Task: estimate the rev-vdW-DF2 on r2SCAN+rVV10 geometries result for one Ar atom in glassy Hf2Si2O5N2 (at one cell's bottleneck, in a ring of 1 Hf, 5 Si, 4 N and 2 O atoms, centred 2.06 Å from the nearest atom of the undisturbed glass, closest contact Ar to O 2.43 Å) (remark: not checked against measurements; a learned potential made the glass; the energy may include a settling of the glass).
Answer: diffusion barrier (highest point on the lowest-barrier path through the glass, relative to the lowest-energy site) 2.65 eV

Q: What does transition-state theory on RPBE with r2SCAN+rVV10's prefactor give for a single Fe atom adsorbed at the B step edge (triangular microfacet) of Au(111) (remark: the same calculation in r2SCAN+rVV10 missed its lab check on barriers; only a scale, as the barrier is under 3 kT)?
A: The k_terrace per path for hopping (T = 25 °C) is 4.6e+11 s⁻¹, the k_terrace per path for hopping (T = 100 °C) is 6.6e+11 s⁻¹, the k_terrace per path for hopping (T = 250 °C) is 1e+12 s⁻¹ and the k_terrace per path for hopping (T = 400 °C) is 1.2e+12 s⁻¹.

Q: What does HSE06 on r2SCAN geometries give for an O atom (bonded to 1 In and 2 Ga; 2.70 Å from the defect) at an O vacancy (charge 0; the missing O was bonded to 2 Ga and 1 Zn; nearest metals Ga at 1.3 Å, Zn at 1.9 Å, Ga at 2.7 Å, Zn at 2.8 Å and In at 3.4 Å) in amorphous In-Ga-Zn oxide (In:Ga:Zn = 2:1:2) (remark: such values missed their lab check; a learned potential made the glass; includes a lasting rearrangement of the glass)?
A: The nuclear quadrupole coupling constant C_Q of ¹⁷O is 5.93 MHz.

Task: estimate the r2SCAN+rVV10 result for a gold adatom on tantalum (100).
Answer: nearest-neighbour distance to Ta at the saddle point for the most facile hop 2.67 Å, saddle-point height over the outermost atom of the clean surface, lowest-energy hopping path 2.22 Å, q_Bader at the saddle point of the easiest hop -0.75 e and abs(m_s) of the adatom from Hirshfeld partitioning, saddle point of the lowest-barrier hop 0.00 Bohr magnetons

Task: estimate the r2SCAN on HSE06 geometries result for a Cd-on-Ga substitution neighboring a Li interstitial in GaN (gallium nitride) (charge +1, spin 1/2, about Cs symmetry, nucleus: Ga with 4 N at 1.94 to 1.95 Å, 1.95 Å from the atom with the most spin).
Answer: nuclear quadrupole coupling constant (NQCC) of gallium-69 6.89 MHz and spin density integrated over the atom's Voronoi cell -0.003 electrons

Task: estimate the HSE06 ΔSCF on r2SCAN geometries result for a C-on-O substitution neighboring a F-on-O substitution in alpha-alumina (charge -3, atom: C with 5 Al at 1.89 to 2.07 Å, part of the defect) (remark: such values missed their lab check).
Answer: C 1s core-level shift with respect to C_Al in the +1 charge state -13.41 eV

Q: What does r2SCAN meta-GGA give for a Zn atom (bonded to 4 O at 1.91 to 2.00 Å) in amorphous In-Ga-Zn oxide (In:Ga:Zn = 1:1:4) (defect-free, quenched sample 5) (remark: such values missed their lab check; a learned potential made the glass)?
A: The nuclear quadrupole coupling constant C_Q of ⁶⁷Zn is 20.5 MHz and the EFG asymmetry parameter η is 0.75.

Task: estimate the HSE06 hybrid DFT result for S on O's site in HfZrO4 (Pc) (on the O site with 2 Hf + 1 Zr neighbours at a mean 2.11 Å, net spin 0 μB at charge +4 and 1 μB at charge +3, in a metastable form at charge +4) (remark: it has rearranged away from the named sites; one charge is never the lowest (negative U)).
Answer: trap level E_t − E_v (4+/3+) 1.91 eV and trap depth E_c − E_t (4+/3+) 3.71 eV

Q: What does PBE0-D3(BJ)/SMD//B3LYP-D4 give for H2SO4-mediated Si–O bond hydrolysis in Si(OSiH3)3–OH (SiO2 cluster model) in water (microsolvated by 3 additional H2O, c(preassociated etchant) = 1 mol/L, associative path) (remark: this method missed its lab check; the change with temperature is unreliable)?
A: The log10 of the Eyring rate constant per bond (s⁻¹) at 80 °C and 1 M preassociated etchant is -0.6 and the log10 of the Eyring rate constant per bond (s⁻¹) at 160 °C and 1 M preassociated etchant is 0.2.

Q: What does rev-vdW-DF2 give for surface-bound Al(CH3CH(CH2)CH3)F on the (100) facet of NiAl terminated by aluminum atoms?
A: The nearest-neighbor distance from adsorbate Al to surface Al is 2.70 Å, the minimum adsorbate–surface F–Al distance is 1.83 Å, the Al–C bond length in the adsorbate is 1.98 Å, the longest C-C bond length in the adsorbate is 1.54 Å and the Al–F bond length in the adsorbate is 1.90 Å.

Task: estimate the r2SCAN meta-GGA result for a freestanding 1.3 nm (0001) film of TaN (tantalum nitride) (P-6m2, No. 187) (9 atomic layers, Ta-terminated on both sides, ordered O adlayer of 6.7 atoms/nm² on the top surface, T = 300 K, transport along [1-100]) (remark: not checked against measurements; a slightly lower magnetic state may exist).
Answer: ballistic electrical conductance per unit transverse length 7.73 G₀/nm, Sharvin conductance per unit cross section G_Sh/A 0.461 ×10¹⁵ S/m², specific ballistic conductance (G/A) divided by its bulk value 12.9 and electrical conductivity normalized to the bulk value for the same constant relaxation time 11.7

Q: What does a mean-field microkinetic model on rev-vdW-DF2 (worse than guessing on published processes) give for thermal ALD of W on W(110) using WCl6 and CH3CH2OH (doses: 10 Pa for 2 s then 100 Pa for 10 s, with 5 s purges) (remark: this model missed its lab check; no growth of W, with solid WC favoured; that may be false, as this functional puts deposition too far uphill)?
A: The net W atom uptake per ALD cycle at 400 °C is 0.00 atoms/nm².